| Formula | Symmetry | Case | Method | Remark | Result |
|---|---|---|---|---|---|
| HfSeTe | P2$_1$/m, #11 | - | rev-vdW-DF2 | - | E$_{form}$ -1.1 eV atom⁻¹ |
| Mn5Ge | R32 | - | HSE06 | not the ground state | D(E) averaged from about 0.2 eV below to about 0.2 eV above E$_F$ 0.508 states/eV per atom; spin polarization near the Fermi level -50.85 %; highest spin moment of any atom 4.198 Bohr magnetons |
| LaPtAuAl2 | P4/nmm | - | PET-MAD-S 1.6 (machine-learned potential) | without LO-TO splitting | maximum zone-center phonon frequency (no LO-TO splitting) 299 1/cm |
| NaBaLaBr6 | P3 | +1% biaxial strain in the (0001) plane | HSE06 | doubtful | harmonic mean of the directional hole effective masses 0.912 m_0 |
| KMnCl$_3$ | Pm$\bar{3}$m, #221 | at 2 GPa | HSE06 | - | atomic volume 24 Å³/atom |
| NpCuPO | P4/nmm, #129 | - | LDA | - | D(E) averaged from about 0.2 eV below to about 0.2 eV above E$_F$ 1.316 states/eV per atom; spin polarization near the Fermi level 95.31 %; highest spin moment of any atom 2.617 Bohr magnetons |
| Ba$_2$PtNi$_3$ | R$\bar{3}$m, #166 | uniaxial [0001] strain of +1% | r²SCAN | - | atomic volume 19 Å³/atom |
| PbSi$_5$Ge$_6$ | C222, #21 | - | HSE06 | doubtful: it includes the strain energy of another functional's geometry | E$_{form}$ 0.1 eV atom⁻¹ |
| Ag2Co5Cu | Cmmm | - | r²SCAN | - | D(E) averaged from about 0.2 eV below to about 0.2 eV above E$_F$ 0.581 states/eV per atom; spin polarization near the Fermi level -55.31 %; highest spin moment of any atom 2.004 Bohr magnetons; orbital moment of the most magnetic element 0.087 Bohr magnetons |
| FeCo$_2$Ni$_9$ | P4/mmm, #123 | at 2 GPa | LDA | - | atomic volume 10 Å³/atom |
| CrAs2 | C2/m | - | r²SCAN | - | atomic volume 15 Å³/atom |
| KSnAs | P6$_3$mc, #186 | biaxial ε$_∥$ = +2%, (10$\bar{1}$0) plane | r²SCAN | - | electron effective mass 0.11 m_0 |